Calculated properties

orthorhombic tridymite (SiO$_2$) (C222$_1$, #20), (001) in-plane biaxial strain of -0.5% | TM | calculated E$_{gap}$: 5.53 eV [experimental value: unstrained SiO2 (phase not stated): band gap = 9.0 eV (indirect)]
WMoSn (I4/mmm, #139), under 4.5 GPa pressure | PBEsol+DMFT | calculated E$_{gap}$: 0.00 eV